First-principles data

With PBEsol, we obtain for Cd2MnZnTe4 [Cm] an E_f of -0.18 eV atom⁻¹.
Calculations on Li2Cr3NbO8 [R-3m] with revPBE (remark: not the ground state) yield a calculated energy gap of 0.46 eV.
With PET-OMat-S (machine-learned potential), we obtain for MoMnP2 [P-3m1] an E_f of -0.56 eV atom⁻¹.
With HSE06@PBE, we obtain for Ga2Al2PAs3 [P-4m2] (+1% biaxial strain in the (001) plane) a calculated energy gap of 1.84 eV.
Calculations on fluorite-type GeO2 with PBE yield an E_f of -0.95 eV atom⁻¹. Experimentally, GeO2 (phase not stated) has a formation enthalpy of -580 kJ/mol (298 K).
Calculations on Co3Cu3Sb2 [P4mm] (on the lattice of Co3Au3Sb2) with PBEsol yield a density of states within about 0.2 eV of the Fermi energy of 1.052 states/eV per atom, a spin polarization near the Fermi level of -65.01 % and a largest local spin magnetic moment μ_spin of 1.744 Bohr magnetons.
With CHGNet 0.3.0+D3(BJ) (machine-learned potential), we obtain for InSe [R3m] (-0.75% biaxial strain in the (0001) plane) (remark: without LO-TO splitting) a highest Γ-point phonon frequency of 163 cm^-1. When unstrained InSe (γ (3R), R3m) is measured, the highest zone-centre phonon is 225 cm⁻¹ (single crystal, A1 nonpolar mode, Raman scattering).
With PBE, we obtain for V4Ru3Cu9 [P-6m2] a magnetic moment of 0.25 Bohr magnetons per atom.